{"formula": "CH3OH* + O* → CH3O* + OH* on Mo(110) (10.7 O/nm² precoverage)", "case": "lateral cell area: 1.12 nm²", "xc": "RPBE//rev-vdW-DF2", "remark": "the layer has a lower arrangement that the search missed; the layer rearranges into a higher form than its reference, and a lower one may exist", "reaction barrier referenced to the separately adsorbed reactants [eV]": 0.91, "change in apparent activation energy relative to the clean surface, both measured from the gas phase [eV]": 1.05}
{"formula": "clean Ru(0001)", "case": "band of the rock of CH3 bonded to three Ru (4 modes per cell) at the reacting site before the step AlMe2* → AlMe* + Me* (earlier: AlMe3 monomer dissociates at its bond to Me), A_cell = 1.0 nm²", "xc": "rev-vdW-DF2", "remark": "such values missed their lab check in r2SCAN+rVV10; one Me had left the Al atom beforehand, which the equation doesn't show; other bonds also changed, which the equation doesn't show", "mean harmonic wavenumber weighted by IR intensity [cm-1]": 438}
{"formula": "hafnon (hafnium silicate)", "case": "P_Si-Si_Hf associate, charge 0, spin 1/2, about C1 symmetry, nucleus: O with 1 Si at 1.59 Å and 1 Hf at 2.07 Å, 2.33 Å from the atom with the most spin", "xc": "DFT-HSE06", "local p-channel spin population (PAW-sphere projection) [electrons]": 0.020}
{"formula": "non-crystalline In-Ga oxide of metal composition In:Ga = 1:2", "case": "In atom (neighbours O at 2.04, 2.04, 2.07 and 2.17 Å; nearest metal Ga at 3.10 Å; 4.2 Å from the defect) at an O vacancy holding one H (charge 0; as H on metal; the missing O was bonded to 1 In and 2 Ga; nearest metals Ga at 1.8 Å, In at 2.2 Å, Ga at 2.3 Å, Ga at 3.3 Å and Ga at 3.7 Å)", "xc": "HSE06 on r²SCAN geometries", "remark": "a learned potential made the glass; this form is never the stable one in HSE06", "Ns↑ − Ns↓ in the atom's PAW sphere [electrons]": 0.002, "l = 1 projected spin population in the atom's PAW augmentation sphere [electrons]": 0.001, "atomic d spin population ρd within the PAW radius [electrons]": 0.000}